Calculated properties

Rb$_2$ZrCl$_2$Br$_4$ (C2/m, #12) | r²SCAN | calculated band gap 3.26 eV
CoIrGe$_2$ (Pmn2$_1$, #31) | PBEsol+DMFT | largest lasting moment of a d shell in the paramagnet 0.229 μB | largest instantaneous moment of a d shell 1.401 μB | mass enhancement of the quasiparticles 1.297
AuAg$_2$Zn (P4/mmm, #123) | r²SCAN | volume 16.5 Å³ per atom
Mg$_2$TiGeO$_6$ (R3, #146) | GGA-PBEsol | volume 10.0 Å³ per atom
Cs2TiI2Br4 (I4/mmm) | r²SCAN | volume 38.4 Å³ per atom
MgCd4S2Se3 (R3m) | r²SCAN | lattice constant a 4.232 Å | lattice constant c 52.01 Å | density 4.787 g/cm³ | mean distance to the nearest neighbour 2.572 Å | shortest distance from Mg to its first shell of neighbours 2.530 Å | longest distance from Mg to its first shell of neighbours 2.574 Å
KTlH$_2$I$_4$ (I422, #97) | r²SCAN | density 4.555 g/cm³ | mean distance to the nearest neighbour 2.351 Å | lattice constant a 8.057 Å | lattice constant c 8.458 Å | mean distance from the I site to its first shell of neighbours 1.911 Å
CsKGa$_2$Pb$_2$ (P4mm, #99) | HSE (remark: doubtful: it relaxed to a cell whose proportions differ from the given one's by over 8%) | volume 35.8 Å³ per atom
BaZnGa$_2$Al (I$\bar{4}$m2, #119), +2% axial strain along [001] at fixed cross-section | GGA-PBEsol | density of states within about 0.2 eV of the Fermi level 0.321 states/eV per atom | energy relative to the unstrained cell 2.456 meV/atom | uniaxial stress, positive in tension 1.780 GPa
ZrPt$_2$S$_5$Se (Cm, #8) | rVV10 (remark: without LO-TO splitting) | top optical phonon 349 cm⁻¹
Tl$_3$NbS$_4$ (I$\bar{4}$3m, #217) | r²SCAN | lattice constant a 7.731 Å | density 5.996 g/cm³ | mean distance to the nearest neighbour 2.611 Å
SrPdMnGe2 (F222) | OFR2 | calculated band gap 0.00 eV
Mn$_2$FeGe (F$\bar{4}$3m, #216) | LDA (remark: doubtful) | net moment 0.52 μB per atom
villiaumite (sodium fluoride) | GGA-PBEsol | energy of formation -2.70 eV per atom [expt.: formation enthalpy = -136 kcal/mol (from solid metal and gaseous halogen)]
hexagonal close-packed ruthenium, +3% [0001] uniaxial strain | GFN1-xTB (tight binding) | lowest optical phonon at the zone centre (negative if imaginary) 129.3 cm⁻¹
Na$_2$YInO$_4$ (P2/m, #10) | r²SCAN | density 4.981 g/cm³ | mean distance to the nearest neighbour 2.292 Å | lattice constant a 5.710 Å | lattice constant b 3.330 Å | lattice constant c 5.828 Å | β of the conventional cell 109.3 °